{"compound": "hydroxylated hexagonal La2O3(0001), with 10.0 OH per nm²", "system": "Hf atom (in C9H24HfN3; bonded to 3 N, and to 2 O of the surface) of the adsorbed product of the step O-H* + Hf(NEtMe)4 → O-Hf(NEtMe)3* + HNEtMe, coverage 0.83 per nm²", "method": "r2SCAN+rVV10", "remark": "one of several forms of this termination; the surface is metastable, as it has a lower form; the product may have lower forms", "smallest bonded Hf–N distance [Å]": 2.09, "length of the longest hafnium–nitrogen bond [Å]": 2.15, "shortest Hf(adsorbate)–O(surface) bond length [Å]": 1.94, "distance from Hf to the farthest surface O atom bonded to it [Å]": 2.19, "z coordinate relative to the highest non-hydrogen atom of the slab without adsorbate [Å]": 1.5}